{"formula": "K₂SrSnCl₆", "sg": "P4/mmm, #123", "xc": "PBE+SOC", "calculated E_gap [eV]": 1.49}